When a substitutional Rh impurity at the Ir site (Rh$_\text{Ir}$) in Cr-Ir compound CrIr (space group P$\bar{6}$m2) (1/18 substitution) is calculated with DFT-r2SCAN, the unit cell dimension a is 2.664 Å, the c lattice constant is 4.187 Å, the average distance from the dopant site to its 12 nearest neighbors is 2.630 Å and the change in cell volume per atom is -0.119 %.

When the Sr-Ta-Ir-Al compound SrTaIr$_{2}$Al (space group I$\bar{4}$m2) is calculated with PET-OMat-S (machine-learned potential), the elastic stiffness c44 is 45.42 GPa, the Poisson's ratio from the Hill-averaged bulk and shear moduli is 0.349, the longitudinal acoustic velocity (polycrystalline average) is 4.075 km s⁻¹, the transverse sound velocity v$_{t}$ of the polycrystalline aggregate is 1.965 km s⁻¹ and the θ$_{D}$ from elastic constants is 240.9 K.

When the (100) surface of KAuTe2 (space group P4/mbm) (4.0 Å film) is calculated with DFT (LDA), the calculated smallest direct gap is 0.931 eV.

We ran PET-OMAD-S+D3(BJ) (machine-learned potential) on a neutral Se antisite on the Hg site (Se$_\text{Hg}$) (site 3 of 3) in Cd1 Hg6 Se1 Te6 (space group Imm2) (28-atom cell, μ$_{i}$ = μ$_{i}$(pure element)) and found that its E$_{f}$ is 1.1 eV.

We ran r2SCAN+rVV10 on a (001) slab of Zr$_{2}$Ge (zirconium germanide) (space group P4/nmm) (7.7 Å thick film) and found that its calculated energy gap is 0.0 eV.

When a neutral Ni antisite on the Ge site (Ni$_\text{Ge}$) (9-fold site) in Hf$_{2}$TiNi$_{4}$Ge$_{4}$ (hafnium titanium nickel germanide) (space group Immm) (33-atom host supercell) is calculated with DFT-HSE06, the density of electronic states g(E) within roughly 0.4 eV on either side of the Fermi level is 0.325 states/eV per atom.

We ran HSE03 on the (100) surface of SrBe2PAs (space group I4mm) (7.4 Å film) (remark: doubtful: the cells may differ in a second way, such as a distortion that only some of them made, so their differences needn't come from the stated change) and found that its calculated energy gap is 1.2 eV.

When a neutral interstitial O atom (O$_\text{i}$) in LaGe$_{5}$ (lanthanum germanide) (space group Immm) (supercell of 24 atoms, under germanium-rich conditions) is calculated with MACE-MPA-0 (machine-learned potential), the E$_{f}$ is -2.7 eV.

We ran optB88-vdW on a substitutional Ta impurity at the Cr site (Ta$_\text{Cr}$) in FrCrN$_{2}$ (francium chromium nitride) (space group Fd$\bar{3}$m) (1/8 substitution) (remark: doubtful: it includes the strain energy of another functional's geometry) and found that its substitutional energy is -1.4 eV.

When the (110) surface of YSc2Pd3 (space group P4/mmm) (4.7 Å film) is calculated with HSEsol, the workfunction is 3.2 eV.

When a neutral Tc vacancy (V$_\text{Tc}$) in CsTcCl$_{6}$ (cesium technetium chloride) (space group R$\bar{3}$m) (32-atom host supercell) is calculated with DFT-PBEsol, the density of electronic states g(E) within roughly 0.4 eV on either side of the Fermi level is 1.137 states/eV per atom.

When a substitutional Cl impurity at the Se site (Cl$_\text{Se}$) in CsCrSe$_{2}$ (cesium chromium selenide) (space group R$\bar{3}$m) (1/14 substitution) is calculated with DFT-r2SCAN, the unit cell dimension a is 3.916 Å, the c lattice constant is 24.06 Å, the average distance from the dopant site to its 3 nearest neighbors is 2.784 Å and the change in cell volume per atom is 0.747 %.